DFT results

monoclinic AlCrO3(PO4) (space group #14) (without spin polarization) was studied in r2SCAN+rVV10, where its ΔHf equals -2.35 eV per atom. Within r²SCAN, rhombohedral Ni3Fe3O8 (space group #166) is found to have a B0 of 201 GPa. NiVTe2 (space group Pmna) was studied in r2SCAN+rVV10, where its ΔHf equals -0.41 eV per atom. triclinic CrFePtCu (space group #2) was studied in r²SCAN, where its V/N equals 13.3 Å³ per atom. CrNbO5 (space group C2) was studied in r2SCAN+U+rVV10, where its calculated energy band gap equals 1.84 eV. a (0001)-oriented hexagonal Ti3Mn2Si3 surface (space group #193) was studied in r²SCAN, where its E_vac − EF equals 4.03 eV. Within r²SCAN, YScAl2O6 (space group Pmn21) is found to have a crystal density of 4.83 g/cm^3, a formation energy ΔEcp relative to the most competing phases of 37 meV/atom and a cohesive energy (E_coh) of 6.83 eV per atom. Within r2SCAN+U, Na2Mn(SO4)2·2H2O (space group P21/c) is found to have a B0 of 45 GPa. hexagonal Zn3In2N4 (space group #194) was studied in r2SCAN+rVV10, where its magnetic moment per atom equals 0.00 Bohr magnetons per atom. Within r²SCAN, CaIrO4 (space group P2/c) is found to have a highest magnetic moment on any atom of 0.86 μB, a spontaneous magnetization of 0.00 T and an energy of the lowest non-ferromagnetic order relative to the ferromagnetic state of -225 meV per magnetic atom. Within r2SCAN+rVV10, rhombohedral Na2BaIn4Bi2Sb2 (space group #166) is found to have a V/N of 34.0 Å³ per atom. Within r²SCAN, Na5Hf3Ti4Te14 (space group R-3m) is found to have a crystal density of 5.92 g/cm^3, a formation energy ΔEcp relative to the most competing phases of 26 meV/atom, a cohesive energy (E_coh) of 3.87 eV per atom and a Fermi-level density of states of 0.23 per eV per atom. Within r²SCAN, cubic dititanium carbide is found to have a ΔHf of -0.75 eV per atom. rhombohedral Ru2SiO6 (space group #148) was studied in r²SCAN, where its magnetic moment per atom equals 0.00 Bohr magnetons per atom. Within r2SCAN+U, monoclinic Cs2PbFeI5F (space group #8) is found to have a highest magnetic moment on any atom of 3.26 μB, a spontaneous magnetization of 0.00 T and an energy of the lowest non-ferromagnetic order relative to the ferromagnetic state of -3.6 meV per magnetic atom. Within r2SCAN+rVV10, Pb3O2 (space group P4/nmm) is found to have a magnetic moment per atom of 0.00 Bohr magnetons per atom.